Computed values

Task: estimate the HSE06-D3//r2SCAN+rVV10 result for AlMe3 adsorbed on dried amorphous SiO2, with strained, exposed Si and 1.4 free OH per nm² (molecular adsorption, coverage 0.69 nm⁻²) (remark: the same calculation in r2SCAN+rVV10 missed its lab check; partly dissociated, with a bond stretched by over 18%; one small patch, and a learned potential made the glass; counts from the monomer, though the vapour can be largely dimers; the surface is metastable, as it has a lower form; at best metastable, as a reacted form is lower in r2SCAN+rVV10).
Answer: adsorption energy, defined as E(adsorbate/surface) − E(surface) − E(free adsorbate) -1.53 eV